DFT results

crystal & space group & method & remark & formation enthalpy [eV per atom] \\
\hline
MgBeSi$_2$P$_4$ & I$\bar{4}$ & GGA-PBEsol & - & -0.35 \\
NaRhS$_2$ & P$\bar{3}$m1 & WC & doubtful: it includes the strain energy of another functional's geometry & -0.82 \\
GaAl$_4$As$_4$Sb & Imm2 & r²SCAN & - & -0.50 \\
Sn$_2$S$_2$SeTe & P3m1 & r2SCAN+D3(BJ) & - & -0.39 \\
Sn$_3$Ge$_3$C$_2$ & R3m & GGA-PBEsol & - & 0.38 \\
CuHg$_2$AlSe$_2$S$_2$ & Fmm2 & PBEsol+D3(BJ) & - & -0.45 \\
PbZn3Te4 & R3m & HSE & - & -0.50 \\
InCu & Pmma & AM05 & doubtful: it includes the strain energy of another functional's geometry & 0.09 \\